Compound, Symmetry, Functional, Remark, net magnetic moment μ [μB/atom]
tetragonal MoCu2O5, I4_1/a, r2SCANh, -, 0.00
orthorhombic MnNaOF2, Cmcm, r2SCAN+U, the magnetic order is undecided, 0.80
Sc2Ag3Ge3, Pm, r2SCAN meta-GGA, -, 0.00
tetragonal cupric chloride (CuCl2), I-42d, r2SCAN+U, -, 0.00
orthorhombic CaNi2O5, Pmmn, HSE06 hybrid DFT, -, 0.00
Cu2RhTiO6, Pnnm, r2SCAN meta-GGA, -, 0.00
monoclinic Al3CuO5, P2_1/c, r2SCAN meta-GGA, -, 0.00
Cu2Te, Fm-3m, r2SCAN+rVV10, -, 0.00